According to r2SCAN and HSE06, La2Fe2O3S2 [I4/mmm] has a static permittivity of 25.0.

According to r2SCAN and HSE06, CuTeF₆ [No. 2] has a static permittivity of 13.1.

According to r2SCAN meta-GGA, Cu₄TiSe₄ (copper titanium selenide) [No. 121] has a static permittivity of 10.7.

According to r2SCAN meta-GGA, Pb2SmAl3O8 [Pn-3m] has a static permittivity of 14.6.

According to r2SCAN and r2SCAN+rVV10, BaSn₂O₂(OH)₂ [No. 11] has a static permittivity of 10.1.

According to r2SCAN meta-GGA, Ge2OF5 [C2/m] has a static permittivity of 37.8.

According to r2SCAN+U and HSE06, MnNbMoO₆ (manganese niobium molybdenum oxide) [No. 102] has a static permittivity of 122.0.

At the r2SCAN and HSE06 level, Li₂EuGeS₄ [No. 121] shows a static permittivity of 9.4.

According to r2SCAN meta-GGA, Sc₂O₂S (scandium oxysulfide) [No. 194] has a static permittivity of 16.7.

According to r2SCAN+U and HSE06, Mg2SnVO6 [P1] has a static permittivity of 16.7.

At the r2SCAN and r2SCAN+rVV10 level, CdSb₂ (cadmium antimonide) [No. 98] shows a static permittivity of 26.5.

According to r2SCAN meta-GGA, Ca₂NbO₃N [No. 36] has a static permittivity of 14.6.